Calculated properties

In$_{2}$TeSe (space group P2/m)
functional: PBEsol+D3(BJ)
remark: doubtful: it includes the strain energy of another functional's geometry
InTe–InSe mixing energy (R-3m endmembers as reference): 9.363 meV/atom